DFT results

crystal	case	theory	remark	result
aqueous cleavage of the Si-F bond of Si(OSiH3)(OH)2-F (a cluster model of fluorinated SiO2) by water	associative route in pure H₂O, 3 explicit waters in addition to the reactants	PBE0-D3(BJ)/SMD//B3LYP-D4	this method missed its lab check	Gibbs free energy of the reactant complex relative to the separated reactants at 25 °C 4.2 kJ/mol; activation free energy from the separated reactants to the first transition state (Si–O bond formation) at 25 °C 39.5 kJ/mol; Gibbs free energy of the first intermediate (adduct) relative to the separated reactants at 25 °C 30.6 kJ/mol; free energy of the hydrogen-transfer transition state TS2 with respect to the isolated reactants at 25 °C 44.4 kJ/mol; ΔG(separated reactants → adduct Int2) at 25 °C 43.8 kJ/mol; ΔG‡ for Si-F bond cleavage via TS3 measured from the separated reactants at 25 °C 70.3 kJ/mol
the aqueous cleavage of the In-P bond of InCl2(H2O)-PH2 (a cluster model of InP) by H3PO4	3 further explicit waters, etchant at 1 mol/L, a path on which the metal first binds the new group	ωB97M-V/SMD//B3LYP-D4	this method missed its lab check; includes the metal's uptake of water; the metal may hold too few waters	Gibbs free energy of the reactant complex relative to the separated reactants at 25 °C 17.4 kJ/mol; activation free energy from the separated reactants to the first transition state (In–O bond formation) at 25 °C 31.0 kJ/mol; Gibbs free energy of the first intermediate (bond intact, new non-water ligand on the metal) relative to the separated reactants at 25 °C -4.2 kJ/mol; Gibbs energy ΔG at 25 °C of transition state 2 (2 hydrogen transfers) referenced to infinitely separated reactants 55.7 kJ/mol; ΔG(separated reactants → Int2) at 25 °C, with the bond still intact and a new ligand other than water on the metal -12.8 kJ/mol; ΔG‡ for In-P bond cleavage via TS3 measured from the separated reactants at 25 °C 10.2 kJ/mol
HO2⁻-mediated Ge–Ge bond oxidation of the Ge model cluster GeH(GeH3)(OH)–GeH3 in water	concerted oxidation with 3 additional explicit waters, etchant concentration 1 mol L⁻¹	r²SCAN-D4/SMD//B3LYP-D4	this method missed its lab check	Gibbs free energy of the reactant complex relative to the separated reactants at 25 °C 5.9 kJ/mol; Gibbs energy of the transition state relative to the separated reactants (2 Ge-O bonds form, Ge-Ge breaks, O-O breaks and H transfer, 25 °C) 40.8 kJ/mol; product-complex free energy at 25 °C, referenced to the free reactants -348.5 kJ/mol
aqueous cleavage of the Si-O bond of Si(CH3)(OH)2-OSiH3 (a cluster model of a low-k organosilicate) by water (helped by H2PO4⁻)	3 extra explicit H2O, [etchant] = 1 M, associative pathway	ωB97M-V/C-PCM//B3LYP-D4	this method missed its lab check	Gibbs free energy of the reactant complex relative to the separated reactants at 25 °C 9.5 kJ/mol; ΔG_IM relative to the sum of the isolated reactants (adduct intermediate, T = 25 °C) 76.9 kJ/mol; product-complex free energy at 25 °C, referenced to the free reactants 21.1 kJ/mol